Within HSEsol, a (1 0 0) slab of orthorhombic CuNi (Pnma) (film 10.5 angstroms in thickness) is found to have a density of states within about 0.2 eV of the Fermi level of 0.202 states/eV per atom and a largest spin moment on one atom of 0.994 μB.

Within HSE06 hybrid DFT, the (110) surface of CaRhN (P4/mmm) (5.0 Å film) is found to have a density of states within about 0.2 eV of the Fermi level of 0.259 states/eV per atom.

tetragonal AlAgZr (I4mm) was studied in HSE06 hybrid DFT, where its density of states within about 0.2 eV of the Fermi level equals 0.352 states/eV per atom and its mean Fermi velocity equals 5.786 10⁵ m/s.

Within DFT (PBEsol), monoclinic FeMnS$_3$ (P2$_1$/m) is found to have a density of states within about 0.2 eV of the Fermi level of 0.702 states/eV per atom, a spin polarisation near the Fermi level of -30.30 %, a shear modulus (Hill average) of 53.99 GPa, a Young's modulus (Hill average) of 128.0 GPa, a largest spin moment on one atom of 2.175 μB and a Poisson's ratio (Hill average) of 0.186.

A (3 1 1) slab of fluorite-type In$_2$Au (film 9.9 angstroms in thickness) was studied in r2SCAN meta-GGA, where its density of states within about 0.2 eV of the Fermi level equals 0.421 states/eV per atom.

Within DFT (PBEsol), orthorhombic Pd$_4$PtNb (Cmmm) is found to have a density of states within about 0.2 eV of the Fermi level of 0.708 states/eV per atom, a shear modulus (Hill average) of 90.57 GPa, a Young's modulus (Hill average) of 239.3 GPa, a Poisson's ratio (Hill average) of 0.321, a longitudinal speed of sound in a polycrystal of 5.100 km/s and a transverse speed of sound in a polycrystal of 2.619 km/s.

Within DFT (PBEsol), the (110) surface of VPt4 (I4/m) (4.3 Å film) is found to have a density of states within about 0.2 eV of the Fermi level of 1.597 states/eV per atom.

trigonal SnCu$_2$P$_2$ (P$\bar{3}$m1) was studied in DFT (PBEsol), where its density of states within about 0.2 eV of the Fermi level equals 0.435 states/eV per atom.

Within DFT (PBEsol), tetragonal AgAuMg$_2$Ba (I4mm) is found to have a density of states within about 0.2 eV of the Fermi level of 0.514 states/eV per atom, a shear modulus (Hill average) of 16.99 GPa, a Young's modulus (Hill average) of 45.40 GPa, an elastic constant C11 of 61.36 GPa, an elastic constant C12 of 36.69 GPa and an elastic constant C13 of 37.73 GPa.

FeIr5 (Cm) was studied in DFT (PBEsol), where its density of states within about 0.2 eV of the Fermi level equals 1.111 states/eV per atom, its spin polarisation near the Fermi level equals 12.56 %, its shear modulus (Hill average) equals 159.2 GPa, its Young's modulus (Hill average) equals 412.8 GPa, its largest spin moment on one atom equals 2.467 μB and its Poisson's ratio (Hill average) equals 0.296.

Within rev-vdW-DF2, trigonal NiCo$_3$Rh$_2$ (P3m1) is found to have a density of states within about 0.2 eV of the Fermi level of 1.238 states/eV per atom, a spin polarisation near the Fermi level of -21.15 % and a largest spin moment on one atom of 1.698 μB.

Within r2SCAN meta-GGA, the (101) surface of Zr2Nb2Pd (I4/mmm) (6.5 Å film) is found to have a density of states within about 0.2 eV of the Fermi level of 1.208 states/eV per atom.